Calculated properties

HSE06 hybrid DFT run on monoclinic HfO₂, Cr incorporated on the Hf sublattice (CrHf), charge state +1, total spin 1/2, approximate point group C1 finished: spin population summed over all Cr atoms = 1.21 electrons, spin population summed over all Hf atoms = 0.02 electrons, spin population summed over all O atoms = -0.23 electrons
DD-PBE0 on HSE06 geometries run on diamond cubic Si, substitutional Cr dopant (CrSi), S = 1 center with charge 0, pseudo-Td symmetry (remark: may be spin-contaminated) finished: spin population summed over all Cr atoms = 3.00 electrons, spin population summed over all Si atoms = -1.00 electrons
r2SCAN on HSE06 geometries run on InGaZnO4 (space group P2/m), Cr on Ga's site, Ga and Zn ordered in rows, charge +2, spin 1/2, about Cs symmetry finished: spin population summed over all Cr atoms = 1.00 electrons, spin population summed over all Ga atoms = 0.00 electrons, spin population summed over all In atoms = 0.01 electrons, spin population summed over all O atoms = -0.01 electrons, spin population summed over all Zn atoms = 0.00 electrons
DD-PBE0 on HSE06 geometries run on beta-Si₃N₄, Cr incorporated on the Si sublattice (CrSi), Q = -1, S = 3/2, point group ~Cs finished: spin population summed over all Cr atoms = 2.72 electrons, spin population summed over all N atoms = 0.19 electrons, spin population summed over all Si atoms = 0.10 electrons
HSE06 hybrid DFT run on wurtzite GaN (space group P63mc), Cr on Ga's site, charge +1, spin 1, about C3v symmetry finished: spin population summed over all Cr atoms = 2.01 electrons, spin population summed over all Ga atoms = 0.08 electrons, spin population summed over all N atoms = -0.10 electrons